Relaxed structures from a DFT study of (benzene)(1,3-cyclohexadiene)ruthenium adsorbed on bare Cu2O(111)

They can include metastable forms and reference structures, such as a clean host or a free molecule. Learned potentials proposed many of the starting structures, and made any amorphous part.

A slab (C12Cu64H14O32Ru), relaxed in r2SCAN+rVV10 with the first 48 atoms held:
123
Lattice="11.9648 0 0 -5.9824 10.3618 0 0 0 30" pbc="T T F"
O 3.5 1.739 5
O 9.482 1.739 5
O 0.509 6.92 5
O 6.491 6.92 5
Cu -1.04 2.603 5.627
Cu 4.942 2.603 5.627
Cu -4.031 7.784 5.627
Cu 1.951 7.784 5.627
Cu 3.378 0.077 5.687
Cu 9.361 0.077 5.687
Cu 2.124 2.662 5.716
Cu 8.107 2.662 5.716
Cu 0.387 5.258 5.687
Cu 6.369 5.258 5.687
Cu -0.867 7.843 5.716
Cu 5.116 7.843 5.716
O 0.505 3.472 6.111
O 6.487 3.472 6.111
O -2.486 8.653 6.111
O 3.496 8.653 6.111
Cu -2.011 4.684 6.224
Cu 3.971 4.684 6.224
Cu -5.002 9.865 6.224
Cu 0.98 9.865 6.224
O -0.15 0.395 7.472
O 5.833 0.395 7.472
O -3.141 5.576 7.472
O 2.841 5.576 7.472
Cu 0.05 3.676 7.914
Cu 6.032 3.676 7.914
Cu -2.941 8.857 7.914
Cu 3.041 8.857 7.914
Cu 1.334 1.229 8.211
Cu 4.325 1.218 8.158
Cu 7.316 1.229 8.211
Cu 10.307 1.218 8.158
Cu -1.658 6.41 8.211
Cu 1.334 6.399 8.158
Cu 4.325 6.41 8.211
Cu 7.316 6.399 8.158
Cu 2.772 3.872 8.253
Cu 8.754 3.872 8.253
Cu -0.219 9.053 8.253
Cu 5.763 9.053 8.253
O 2.842 2.11 8.836
O 8.824 2.11 8.836
O -0.149 7.291 8.836
O 5.833 7.291 8.836
O -0.268 3.912 9.738
O 2.711 9.118 9.735
O 5.777 3.628 9.756
O -3.195 8.851 9.762
Cu 4.317 4.653 10.277
Cu 1.274 4.777 10.31
Cu -4.667 9.845 10.3
Cu 4.246 9.972 10.343
Cu -0.208 2.184 10.405
Cu 2.787 7.382 10.395
Cu 5.718 1.906 10.511
Cu 7.239 4.506 10.535
Cu -1.78 4.677 10.507
Cu -3.226 7.137 10.488
Cu -1.723 9.691 10.532
Cu 2.699 1.831 10.645
Cu 5.723 7.04 10.646
Cu -0.019 7.22 10.645
Cu 1.208 9.855 10.567
Cu 8.831 2.088 10.664
O -0.167 0.421 10.934
O 2.834 5.606 10.902
O 5.66 0.224 11.349
O 8.675 5.455 11.277
Cu 2.796 4.416 12.376
O 2.526 1.459 12.458
O 8.879 2.095 12.501
O 5.578 6.725 12.455
O 0.109 7.117 12.466
Cu 5.932 9.663 12.451
Cu 7.139 2.705 12.649
Cu 5.375 4.907 12.71
Cu -1.603 7.788 12.69
Cu 9.046 0.284 12.801
Cu -1.511 2.988 12.823
Cu 1.615 8.117 12.788
Cu 4.062 2.392 12.876
Cu 0.06 5.32 12.851
Cu 4.303 7.944 12.915
Cu -3.426 10.039 12.892
Cu 1.239 2.652 12.961
Cu 7.126 7.59 12.966
Cu -2.658 5.497 13.076
Cu -0.701 10.181 13.197
O 5.562 3.24 13.368
O -3.224 8.314 13.452
O 3.006 9.003 13.535
O -0.049 3.695 13.623
H 1.029 10.23 14.498
H 8.107 4.081 14.575
C 8.31 5.119 14.842
H 6.195 5.619 14.93
C 0.067 10.233 15.037
H 5.896 2.045 15.084
Ru -1.977 8.746 15.121
H -1.556 4.778 15.179
C -2.351 5.519 15.166
C 7.196 5.964 15.165
H 3.607 1.468 15.411
C 5.725 1.189 15.734
C -2.132 6.737 15.944
C 7.381 7.083 15.927
H 0.667 8.278 15.909
C -0.06 9.085 15.921
C 4.285 1.165 16.223
H 6.517 7.648 16.262
C -3.287 7.482 16.375
H 6.398 1.283 16.596
H -1.262 6.668 16.591
C -2.059 10.148 16.714
C -1.036 9.177 16.947
H 4.129 1.89 17.032
H -3.269 8.006 17.324
H -2.949 10.089 17.335
H -1.103 8.432 17.732

A slab (C12Cu64H14O32Ru), relaxed in r2SCAN+rVV10 with the first 48 atoms held:
123
Lattice="11.9648 0 0 -5.9824 10.3618 0 0 0 30" pbc="T T F"
O 3.5 1.739 5
O 9.482 1.739 5
O 0.509 6.92 5
O 6.491 6.92 5
Cu -1.04 2.603 5.627
Cu 4.942 2.603 5.627
Cu -4.031 7.784 5.627
Cu 1.951 7.784 5.627
Cu 3.378 0.077 5.687
Cu 9.361 0.077 5.687
Cu 2.124 2.662 5.716
Cu 8.107 2.662 5.716
Cu 0.387 5.258 5.687
Cu 6.369 5.258 5.687
Cu -0.867 7.843 5.716
Cu 5.116 7.843 5.716
O 0.505 3.472 6.111
O 6.487 3.472 6.111
O -2.486 8.653 6.111
O 3.496 8.653 6.111
Cu -2.011 4.684 6.224
Cu 3.971 4.684 6.224
Cu -5.002 9.865 6.224
Cu 0.98 9.865 6.224
O -0.15 0.395 7.472
O 5.833 0.395 7.472
O -3.141 5.576 7.472
O 2.841 5.576 7.472
Cu 0.05 3.676 7.914
Cu 6.032 3.676 7.914
Cu -2.941 8.857 7.914
Cu 3.041 8.857 7.914
Cu 1.334 1.229 8.211
Cu 4.325 1.218 8.158
Cu 7.316 1.229 8.211
Cu 10.307 1.218 8.158
Cu -1.658 6.41 8.211
Cu 1.334 6.399 8.158
Cu 4.325 6.41 8.211
Cu 7.316 6.399 8.158
Cu 2.772 3.872 8.253
Cu 8.754 3.872 8.253
Cu -0.219 9.053 8.253
Cu 5.763 9.053 8.253
O 2.842 2.11 8.836
O 8.824 2.11 8.836
O -0.149 7.291 8.836
O 5.833 7.291 8.836
O 5.678 3.721 9.748
O -3.195 9.027 9.749
O 2.812 9.195 9.736
O -0.189 3.767 9.769
Cu -1.736 4.665 10.277
Cu 4.248 4.752 10.331
Cu 7.177 4.598 10.402
Cu 1.286 4.733 10.362
Cu -3.251 7.271 10.363
Cu 2.814 7.471 10.42
Cu 5.738 2.025 10.514
Cu -0.154 2.07 10.54
Cu -4.695 9.849 10.504
Cu -1.683 9.835 10.515
Cu 1.295 9.948 10.492
Cu 4.332 9.971 10.478
Cu 8.887 2.286 10.646
Cu -0.028 7.231 10.646
Cu 2.796 1.936 10.657
Cu 5.747 7.161 10.66
O 8.686 5.508 10.947
O 2.76 5.707 10.944
O 5.779 0.332 11.287
O -0.162 0.366 11.289
O 2.755 1.781 12.492
O 8.944 2.519 12.468
O 5.671 7.032 12.497
O 0.108 7.2 12.47
Cu 2.972 4.799 12.581
Cu -2.275 5.529 12.556
Cu -1.593 7.874 12.712
Cu 7.305 7.858 12.746
Cu -3.203 10.311 12.686
Cu 8.966 0.7 12.752
Cu 7.211 3.061 12.792
Cu 4.302 8.207 12.802
Cu 1.514 8.325 12.775
Cu 5.526 5.245 12.901
Cu 4.235 2.759 12.955
Cu 1.408 2.945 12.957
Cu -1.431 3.251 13.018
Cu 6.428 0.526 13.07
Cu 0.11 5.468 13.058
Cu 11.632 0.196 13.185
O -3.118 8.61 13.298
O 2.941 9.313 13.321
O 5.682 3.591 13.608
O 0.086 3.837 13.803
H 0.687 1.515 14.595
H 4.736 0.209 14.699
C -0.225 10.243 14.902
C 0.175 0.65 15.048
H -0.792 8.143 15.005
H -4.041 9.733 15.004
Ru 3.842 10.004 15.083
C 6.761 0.824 15.162
H 6.496 1.879 15.169
C -0.003 8.859 15.21
H 6.248 8.077 15.29
C -4.846 10.013 15.683
C 7.964 0.437 15.901
C 1.118 8.475 15.882
C 11.087 1.087 15.957
H -1.192 2.126 15.988
C 6.354 8.778 16.131
H 1.224 7.441 16.193
C 2.105 9.423 16.307
H 1.593 0.134 16.557
H 8.325 1.229 16.551
C 4.994 9.163 16.656
C 10.665 0.164 16.945
H 6.903 8.234 16.91
H 4.49 8.401 17.246
H 2.578 9.18 17.252
H 9.984 0.457 17.737
